Calculated properties

Compound, Space group, Case, Theory, Remark, Result
Zr at the bcc Mo Σ11 (113)[1-10] symmetric tilt boundary, -, one solute atom per 0.99 nm², RPBE, the same calculation in r2SCAN missed its lab check, "segregation energy at the most stable site, relative to a substitutional site in bulk Mo (negative = favorable segregation) -1.47 eV"
silver, "Fm-3m, #225", "in shear on (110) along [001], other stresses relaxed", PBEsol, not checked against measurements; in r2SCAN an instability sets in before the peak, γ_eng at τ_peak 24.5 %
bilayer of a-Al2O3 on top of a-InGaZn4O7, -, "added N atom (bonded to 1 N at 1.40 Å, 2 Al at 1.92 to 1.98 Å and 1 Zn at 2.05 Å; 0.7 Å into the amorphous Al2O3 from the interface) at an O vacancy with 2 N in place of 2 O beside it (charge +3; spin moment 1 μB; 0.8 Å into the amorphous Al2O3 from the interface) in a stack", HSE06, one small model of the interface; includes a wider rearrangement of the stack; atoms move off their sites, ground-state intrinsic atomic orbital (IAO) charge on the nitrogen atom -0.74 e
purple plague, "Fm-3m, #225", Au-site Sn (Sn(Au)), r2SCAN, not checked against measurements, "Sn impurity formation energy, referenced to bulk Sn and bulk Au 1.92 eV"
CH3CH2OH* → CH3CH2O* + H* on Ru(0001) with 3.1 Me-amd per nm², -, "1.59 nm² cell, Me-amd: N,N'-dimethylacetamidinate", harmonic transition-state theory on RPBE//rev-vdW-DF2, -, "log10 of the reverse rate coefficient in s⁻¹ per surface site at 300 °C, for unit coverages of the reacting species 5.0"
diamond cubic silicon, "Fd-3m, #227", "Pt–In defect pair (Pt(Si)–In(Si)), charge 0, spin 1/2, about Cs symmetry, nucleus: Si with 4 Si at 2.35 to 2.36 Å, 3.76 Å from the atom with the most spin, mean of 2 alike", HSE06, -, Voronoi atomic spin population ρ 0.027 electrons; spin-up minus spin-down s occupation in the atom's PAW sphere 0.002 electrons; p-orbital spin population in the atom's PAW sphere 0.011 electrons; d-orbital spin population in the atom's PAW sphere 0.001 electrons
PH3 on AlN(0001) with the top Al atoms 75% OH- and 25% H2O-covered, -, "coverage 1.00 per nm², intact", HSE06-D3//r²SCAN+rVV10, "not checked against measurements; the slab has an unscreened polarization field; the surface is metastable, as it has a lower form", binding energy to the surface (negative if bound) -0.29 eV
bilayer of GaSe-type Ga2SSe (S-Ga-Ga-Se from the bottom) on GaSe in AbbA BaaB stacking, -, "sites lettered from the bottom, anions in capitals, strained to a common lattice", optB86b-vdW, not checked against measurements, VBM energy with the top-side vacuum level set to zero -5.578 eV; CBM vs. vacuum (top surface) -4.089 eV
"hydroxylated monoclinic ZrO2(-111), with 4.5 bridging OH per nm²", -, "reaction O-H* + HfCp(NMe2)3 → O-Hf(C5H5)(NMe2)2* + HNMe2 (first ligand exchange), 1.33 nm² cell", transition-state theory on rev-vdW-DF2//r²SCAN+rVV10, r2SCAN+rVV10 missed its lab check on barriers, common logarithm of the rate coefficient in s⁻¹ for reaction from the adsorbed state at T = 100 °C 10.3; common logarithm of the rate coefficient in s⁻¹ for reaction from the adsorbed state at T = 200 °C 10.9; common logarithm of the rate coefficient in s⁻¹ for reaction from the adsorbed state at T = 300 °C 11.3; common logarithm of the rate coefficient in s⁻¹ for reaction from the adsorbed state at T = 400 °C 11.6
an isolated pair of neutral La and Pb atoms, -, "lowest electronic state found, relative to the separate atoms", scalar-relativistic CCSD(T), "not checked against measurements; lacks spin-orbit coupling, which matters here; less sure, as one determinant describes the pair poorly", interaction energy ΔE_int at 2 Å 7.585 eV
In-Ga-O in the amorphous phase (In:Ga at. ratio 1:1), -, "O atom (bonded to 3 In and 1 Ga at 1.97 to 2.40 Å), defect-free, quenched sample 8", LAK on r²SCAN geometries, such values missed their lab check; a learned potential made the glass, ¹⁷O QCC (C_Q) 4.07 MHz
bare Ni(111), -, "ordered monolayer of the phosphonic acid C11H23O3P (R-PO(OH)2 → RPO3H* + ½ H2, R = undec-10-enyl), 3.21 molecules per nm², 1 per cell", optB88-vdW on rev-vdW-DF2 geometries, this kind of calculation missed its lab check; such changes were mostly too negative; noisy by about 0.05 eV, ΔΦ -0.77 eV